Computed values

HSE06+D3(BJ) predicts that ordered SnS₁.₂Te₀.₈ in P3m1, No. 156 has a calculated E_gap of 0.0 eV.
PBE0 gives C₂H₅F₆N₂Sb in P2₁/c, No. 14 a calculated smallest direct gap of 7.706 eV.
GGA-PBEsol predicts that Zn₂Ba₂PAsO in Cm, No. 8 has a formation energy from the elements of -1.3 eV atom⁻¹.
r²SCAN predicts that zinc sulphide in P6₃mc, No. 186 (external pressure of 5 GPa) has an electron band mass of 0.20 m0. Experimentally, ZnS (hexagonal (C6v)) at ambient pressure has an electron mass of 0.28 m_e (single crystal).
GGA-PBEsol predicts that Al₇PAs₂Sb₄ in R3m, No. 160 has a reciprocal of the direction-averaged inverse hole effective mass of 0.243 m0.
optB88-vdW predicts that Sn₆AuCu in R-3, No. 148 has an electronic density of states near the Fermi level (within about 0.2 eV) of 0.453 states/eV per atom.
HSE predicts that Cu2SiSe3 in Cc has a calculated E_gap of 1.4 eV.
GGA-PBEsol predicts that ordered Sc₀.₆₂₅Ga₀.₃₇₅N in C222, No. 21 has a formation energy from the elements of -1.3 eV atom⁻¹.
GGA-PBEsol gives NiPdPtFe in Pmm2, No. 25 ((100) biaxial strain, ε = -3.6%) a maximum distance from Ni to its first-shell neighbors of 2.676 Å and a relative change in the (100) interplanar spacing of 4.203 %.
HSE gives Sr3Sb2P in P-62m a cell parameter a of 8.577 Å, a c lattice constant of 6.455 Å, a density of 4.340 g/cm^3, a mean NN distance of 2.936 Å, a distance from phosphorus to the closest atom in its first coordination shell of 2.314 Å and a maximum distance from P to its first-shell neighbors of 2.314 Å.
PET-OMat-S (machine-learned potential) gives Al₂IrCo in I4/mmm, No. 139 a formation energy from the elements of -0.8 eV atom⁻¹.
r²SCAN+D3(BJ) predicts that C₅H₈NO₃PS in P2₁/c, No. 14 has a calculated E_gap of 2.7 eV.
r²SCAN predicts that AlCo₃Sc₂ in P6₃/mmc, No. 194 (remark: doubtful: a missing or small moment may come from starting with too little spin, or none) has an electronic density of states near the Fermi level (within about 0.4 eV) of 1.124 states/eV per atom, a Hill-averaged shear modulus GH of 58.28 GPa, a polycrystalline Young's modulus (Hill) of 154.6 GPa, an elastic constant C11 of 257.3 GPa, an elastic constant C12 of 88.18 GPa and an elastic constant C13 of 101.3 GPa.
r²SCAN gives ordered CdS₀.₂₅Te₀.₇₅ in P-43m, No. 215 a reciprocal of the direction-averaged inverse hole effective mass of 0.224 m0.
LDA predicts that Bi2CN2O2 in P-3m1 has a minimum optical phonon frequency ω_min at the Γ point (imaginary modes negative) of 69.12 cm-1.
GFN1-xTB (tight binding) gives SiGe₁₁ in C222, No. 21 a K0 of 69 GPa.